DFT results

Crystal & Case & Method & Remark & Result \\
\hline
(V_O + 2H) defect near the interface of Al2SiO5 with the GaN(0001) substrate & interface 1 between GaN (Ga face, (0001)) and amorphous Al2SiO5, 0.8 Å into the Al2SiO5 & hybrid DFT (HSE06) & one site in one model; a lower structure may be missing; not checked against measurements & E_bind(2 H) referenced to free atoms, positive for binding, q = +2 for both initial and final states 5.92 eV; binding energy relative to 2 free H atoms (positive if bound), Fermi level at mid-gap of GaN 5.92 eV \\
Si vacancy with added 2 H near the interface of pseudomorphic Si0.5Ge0.5 on Si(001) & 3.4 Å on the silicon side of interface no. 1 & HISS & one site in one model; the defect moves or rebonds away from this site; not checked against measurements & E_bind(2 H) referenced to free atoms, positive for binding, q = -1 for both initial and final states 6.36 eV; binding energy relative to 2 free H atoms (positive if bound), Fermi level at mid-gap of Si0.5Ge0.5 6.41 eV \\
V_O carrying 2 extra H atoms near the SiO2 interface with the polar faces of Al0.25Ga0.75N & Al0.25Ga0.75N(0001) metal face/a-SiO2 interface 1, 1.0 Å into the SiO2 & hybrid DFT (HSE06) & one site in one model; includes a wider rearrangement of the stack; not checked against measurements & E_bind(2 H) referenced to free atoms, positive for binding, q = +2 for both initial and final states 5.68 eV; binding energy relative to 2 free H atoms (positive if bound), Fermi level at mid-gap of Al0.25Ga0.75N 5.68 eV \\
missing O atom with 2 H atoms added, near the boundary of monoclinic HfO2(001) on amorphous SiO2 & a-SiO2 side of interface 1, d = 2.0 Å & DFT (r2SCAN) & one site in one model; a nearby site is lower; a lower state of another sort isn't counted; not checked against measurements & E_bind(2 H) referenced to free atoms, positive for binding, q = 0 for both initial and final states 5.14 eV; binding energy (positive if bound) relative to 2 free H atoms (Fermi level at the CBM of monoclinic HfO2) 5.14 eV \\
O vacancy decorated with 2 H atoms in the interfacial region of orthorhombic Hf0.5Zr0.5O2(100) on amorphous SiO2 & a-SiO2 side of interface 1, d = 5.7 Å & DFT (r2SCAN) & one site in one model; includes a wider rearrangement of the stack; not checked against measurements & E_bind(2 H) referenced to free atoms, positive for binding, q = +2 for both initial and final states 6.48 eV; E_bind(2 H) referenced to free atoms, positive for binding, q = +1 for both initial and final states 4.24 eV; binding energy (positive if bound) relative to 2 free H atoms (Fermi level at the VBM of orthorhombic Hf0.5Zr0.5O2) 6.48 eV; binding energy (positive if bound) relative to 2 free H atoms (Fermi level at mid-gap of orthorhombic Hf0.5Zr0.5O2) 6.48 eV \\
O vacancy with 2 H atoms added near the interface between amorphous Al2O3 and β-Ga2O3(-201) & a-Al2O3 side of interface 1, d = 3.1 Å & HISS & one site in one model; a lower structure may be missing; the passivant doesn't stay bonded at the defect; its depth differs with its charge; not checked against measurements & binding energy (positive if bound) relative to 2 free H atoms (Fermi level at the VBM of β-Ga2O3) 12.22 eV; binding energy (positive if bound) relative to 2 free H atoms (Fermi level at mid-gap of β-Ga2O3) 6.87 eV \\
V_As–2H complex near the Al2O3/Ga-terminated GaAs(001) interface & 1.7 Å below interface 1 on the GaAs side, top Al2O3/cation-terminated GaAs(001) interface & HISS & one site in one model; the defect moves or rebonds away from this site; includes a wider rearrangement of the stack; a lower state of another sort isn't counted; not checked against measurements & E_bind(2 H) referenced to free atoms, positive for binding, q = +1 for both initial and final states 5.44 eV; energy to remove 2 H atoms to the free-atom limit, Fermi level at the top of the GaAs valence band 5.44 eV; binding energy relative to 2 free H atoms (positive if bound), Fermi level at mid-gap of GaAs 5.94 eV \\
Ga vacancy with added 2 H near the interface of Al2O3 on As-terminated In0.5Ga0.5As(001) & 5.4 Å into the In0.5Ga0.5As from its upper (001) interface with Al2O3, arsenic-terminated (interface 1) & DFT (r2SCAN) & one site in one model; not checked against measurements & E_bind(2 H) referenced to free atoms, positive for binding, q = -1 for both initial and final states 5.82 eV \\
missing oxygen atom with 2 added hydrogen atoms near the monolayer-MoS2/amorphous-SiO2 interface & a-SiO2 side of interface 1, d = 1.8 Å & HISS & one site in one model; not checked against measurements & E_bind(2 H) referenced to free atoms, positive for binding, q = 0 for both initial and final states 6.29 eV; binding energy (positive if bound) relative to 2 free H atoms (Fermi level at mid-gap of monolayer MoS2) 6.29 eV; binding energy (positive if bound) relative to 2 free H atoms (Fermi level at the CBM of monolayer MoS2) 6.29 eV \\
oxygen vacancy with 2 incorporated hydrogen atoms near the interface of amorphous ZrO2 on amorphous Al2O3 & a-Al2O3 side of interface 1, d = 0.1 Å & HISS & one site in one model; the defect moves or rebonds away from this site; not checked against measurements & E_bind(2 H) referenced to free atoms, positive for binding, q = +1 for both initial and final states 3.38 eV \\
(V_O + 2H) defect near the interface of Al2O3 with the Al0.25Ga0.75N(0001) substrate & interface 1 between Al0.25Ga0.75N (Ga face, (0001)) and amorphous Al2O3, 0.8 Å into the Al2O3 & HISS & one site in one model; a nearby site is lower; a lower state of another sort isn't counted; a lower structure may be missing; not checked against measurements & E_bind(2 H) referenced to free atoms, positive for binding, q = +2 for both initial and final states 4.83 eV; binding energy relative to 2 free H atoms (positive if bound), Fermi level at mid-gap of Al0.25Ga0.75N 4.83 eV \\
regular C-C bond with added 2 H near the interface of SiO2 on the polar faces of 4H-SiC (model 4) & depth 1.1 Å in the 4H-SiC, SiO2 on Si-face (0001), interface 1 & hybrid DFT (HSE06) & one site in one model; the passivant doesn't stay bonded at the defect; its depth differs with its charge; not checked against measurements & binding energy (positive if bound) relative to 2 free H atoms (Fermi level at the VBM of 4H-SiC) 5.67 eV \\
Si vacancy with added 2 H near the interface of HfO2/SiO2 on Si0.75Ge0.25(001) strained to Si & 3.1 Å from interface 1 into the Si0.75Ge0.25, whose upper (001) face abuts SiO2 & HISS & one site in one model; not checked against measurements & E_bind(2 H) referenced to free atoms, positive for binding, q = 0 for both initial and final states 6.76 eV; energy to remove 2 H atoms to the free-atom limit, Fermi level at the top of the Si0.75Ge0.25 valence band 6.65 eV \\
O vacancy with added 2 H near the interface of amorphous Al2O3 on SnO(001) & at a depth of 2.7 Å in the SnO from interface 1 & HISS & one site in one model; includes a wider rearrangement of the stack; the passivant doesn't stay bonded at the defect; not checked against measurements & E_bind(2 H) referenced to free atoms, positive for binding, q = +1 for both initial and final states 4.40 eV \\